Simulation summary

crystal & space group & system & functional & result \\
\hline
Ag2B & P63/mmc & - & TPSS & D(E) averaged from about 0.4 eV below to about 0.4 eV above E$_{F}$ 0.348 states/eV per atom \\
ordered Zr$_{0.5}$Ti$_{0.5}$Te$_{0.25}$S$_{0.25}$Se$_{1.5}$ & Pm & 2 + 2 superlattice & r²SCAN+D3(BJ) & D(E) averaged from about 0.4 eV below to about 0.4 eV above E$_{F}$ 0.301 states/eV per atom \\
SrRhNiBiSb & Pma2 & 2 + 2 superlattice & DFT-PBEsol & D(E) averaged from about 0.4 eV below to about 0.4 eV above E$_{F}$ 0.610 states/eV per atom \\
SrGa$_{3}$Al & I4mm & - & DFT-r2SCAN & D(E) averaged from about 0.4 eV below to about 0.4 eV above E$_{F}$ 0.219 states/eV per atom \\
GdYAl$_{4}$ & F-43m & 1 + 1 superlattice & DFT-r2SCAN & D(E) averaged from about 0.4 eV below to about 0.4 eV above E$_{F}$ 0.441 states/eV per atom; spin polarisation of the electronic states near the Fermi level -11.89 %; maximum spin magnetic moment on a single atom 6.990 μB \\
Ag$_{2}$AuIn & P3m1 & - & DFT-PBEsol & D(E) averaged from about 0.4 eV below to about 0.4 eV above E$_{F}$ 0.243 states/eV per atom \\
ordered Ga$_{0.5}$In$_{0.5}$O & R-3m & - & DFT-PBEsol & D(E) averaged from about 0.4 eV below to about 0.4 eV above E$_{F}$ 0.135 states/eV per atom \\
ScHfRuCo & P4mm & - & DFT-PBEsol & D(E) averaged from about 0.4 eV below to about 0.4 eV above E$_{F}$ 0.451 states/eV per atom; spin polarisation of the electronic states near the Fermi level 2.26 %; maximum spin magnetic moment on a single atom 0.316 μB \\